- orthorhombic Mn3Co4Ge6 [Cmm2, #35]: r2SCAN mean atomic volume 13.3 Å³/atom
- spinel MnCr2S4 [Fd-3m]: HSE06 calculated E_gap 2.20 eV
- orthorhombic CsAgZrSe2S [Cmcm, #63]: G0W0 from r2SCAN (with r2SCAN's spin-orbit coupling added) calculated lowest direct energy gap at the G0W0 level including spin–orbit interaction 1.50 eV, calculated energy difference between the lowest direct and fundamental quasiparticle gaps (G₀W₀ including spin–orbit coupling) 0.00 eV
- orthorhombic K8Hg2In5VTe16 [Cmm2, #35]: r2SCAN+rVV10 (remark: the magnetic order is undecided) highest magnetic moment on any atom 1.34 Bohr magnetons, volume magnetization μ_0M 0.01 T, Fermi-level spin polarization magnitude 23 %, energy by which FM order is favored over the best competing order -1 meV per magnetic atom